DFT results

formula & system & functional & remark & result \\
\hline
vitreous As2Se3 & reaction As-As + HF → As-F + H-As of one molecule with one As-As bond, at one 2.55 Å bond picked for a low transition state, with the attacked As bonded to 2 Se and 1 As, and the leaving As to 2 Se and 1 As at angles of 101° and 103° to the bond & PBE0-D3(BJ) on r²SCAN+rVV10 geometries & a learned potential made the glass; the highest of 3 saddles & theoretical electronic gap of the cell at k = 0 in the transition state (TS) 2.41 eV \\
vitreous ZnSnO3 & reaction Sn-O + H2 → Sn-H + H-O of one molecule with one Sn-O bond, at one 2.09 Å bond picked as typical, with the attacked Sn bonded to 6 O, and the leaving O to 2 Sn and 1 Zn at angles of 98° and 108° to the bond & PBE0-D3(BJ) on r²SCAN+rVV10 geometries & a learned potential made the glass & theoretical band gap Eg at Γ of the pristine host (no molecule present) 3.16 eV; theoretical Γ-point band gap of the supercell in the pre-reaction complex 3.17 eV \\
vitreous WO3 & reaction W-O + HCl → W-Cl + H-O of one molecule with one W-O bond, at one 1.69 Å bond picked as typical, with the attacked W bonded to 5 O, and the leaving O to 1 W & r²SCAN+rVV10 & a learned potential made the glass; its cells are open ones, with large voids & theoretical band gap Eg at Γ of the pristine host (no molecule present) 2.77 eV; theoretical Γ-point band gap of the supercell in the pre-reaction complex 2.19 eV \\
amorphous SiOₓ with x = 1.75 (modelled as Si40O70) & reaction Si-O + H2 → Si-H + H-O of one molecule with one Si-O bond, at one 1.65 Å bond picked for a low transition state, with the attacked Si bonded to 3 O and 1 Si, and the leaving O to 2 Si at an angle of 135° to the bond & PBE0-D3(BJ) on r²SCAN+rVV10 geometries & the glass is a bond-switching model & theoretical band gap Eg at Γ of the pristine host (no molecule present) 6.54 eV; theoretical Γ-point band gap of the supercell in the pre-reaction complex 6.56 eV; theoretical electronic gap of the cell at k = 0 in the transition state (TS) 6.49 eV; theoretical band gap Eg of the simulation cell (Γ point, product) 6.60 eV \\
vitreous MgSiO3 & reaction Si-O + HBr → Si-Br + H-O of one molecule with one Si-O bond, at one 1.64 Å bond picked for a low transition state, with the attacked Si bonded to 4 O, and the leaving O to 2 Si and 1 Mg at angles of 124° and 130° to the bond & PBE0-D3(BJ) on r²SCAN+rVV10 geometries & a learned potential made the glass & theoretical band gap Eg at Γ of the pristine host (no molecule present) 6.43 eV; theoretical Γ-point band gap of the supercell in the pre-reaction complex 6.25 eV; theoretical electronic gap of the cell at k = 0 in the transition state (TS) 5.93 eV; theoretical band gap Eg of the simulation cell (Γ point, product) 6.30 eV \\
vitreous Hf2Si2O5N2 & reaction Si-O + HBr → Si-Br + H-O of one molecule with one Si-O bond, at one 1.59 Å bond picked as typical, with the attacked Si bonded to 4 O, and the leaving O to 1 Si and 1 Hf at an angle of 129° to the bond & r²SCAN+rVV10 & a learned potential made the glass; the molecule splits at another bond first; the attacked bond doesn't fully break & theoretical band gap Eg of the simulation cell (Γ point, product) 3.62 eV \\
amorphous GeSe & reaction Ge-Se + HCl → Ge-Cl + H-Se of one molecule with one Ge-Se bond, at one 2.41 Å bond picked for a low transition state, with the attacked Ge bonded to 1 Se and 3 Ge, and the leaving Se to 2 Ge at an angle of 113° to the bond & PBE0-D3(BJ) on r²SCAN+rVV10 geometries & a learned potential made the glass & theoretical band gap Eg at Γ of the pristine host (no molecule present) 1.99 eV; theoretical Γ-point band gap of the supercell in the pre-reaction complex 2.01 eV \\
vitreous HfSiO4 & reaction Si-O + HCl → Si-Cl + H-O of one molecule with one Si-O bond, at one 1.65 Å bond picked as typical, with the attacked Si bonded to 4 O, and the leaving O to 1 Si and 2 Hf at angles of 95° and 127° to the bond & PBE0-D3(BJ) on r²SCAN+rVV10 geometries & a learned potential made the glass; the molecule splits at another bond first & theoretical band gap Eg of the simulation cell (Γ point, product) 6.66 eV \\
vitreous GeSe2 & reaction Ge-Se + H2S → Ge-SH + H-Se of one molecule with one Ge-Se bond, at one 2.39 Å bond picked as typical, with the attacked Ge bonded to 4 Se, and the leaving Se to 2 Ge at an angle of 80° to the bond & PBE0-D3(BJ) on r²SCAN+rVV10 geometries & a learned potential made the glass & theoretical band gap Eg at Γ of the pristine host (no molecule present) 2.39 eV; theoretical Γ-point band gap of the supercell in the pre-reaction complex 2.38 eV; theoretical electronic gap of the cell at k = 0 in the transition state (TS) 2.35 eV; theoretical band gap Eg of the simulation cell (Γ point, product) 2.31 eV \\
BPSG with an atomic ratio B:P:Si = 3:2:14 (modeled as Si28B6P4O75) & reaction P=O + HCl → P(Cl)-OH of one molecule with one P=O bond, at one 1.45 Å bond picked for a low transition state, with the attacked P bonded to 4 O, and the double bond's O to 1 P & PBE0-D3(BJ) on r²SCAN+rVV10 geometries & the glass is a bond-switching model; the highest of 2 saddles & theoretical electronic gap of the cell at k = 0 in the transition state (TS) 6.15 eV \\
vitreous CaMgSi2O6 & reaction Ca-O + H2 → Ca-H + H-O of one molecule with one Ca-O bond, at one 2.24 Å bond picked for a low transition state, with the attacked Ca bonded to 5 O, and the leaving O to 1 Si, 1 Mg and 1 Ca at angles of 99° and 107° to the bond & PBE0-D3(BJ) on r²SCAN+rVV10 geometries & a learned potential made the glass; the attacked bond doesn't fully break & theoretical electronic gap of the cell at k = 0 in the transition state (TS) 5.85 eV; theoretical band gap Eg of the simulation cell (Γ point, product) 5.39 eV \\
amorphous In2O3 & reaction In-O + H2S → In-SH + H-O of one molecule with one In-O bond, at one 2.36 Å bond picked for a low transition state, with the attacked In bonded to 6 O, and the leaving O to 4 In at angles of 93°, 93° and 134° to the bond & r²SCAN+rVV10 & a learned potential made the glass & theoretical band gap Eg at Γ of the pristine host (no molecule present) 1.03 eV \\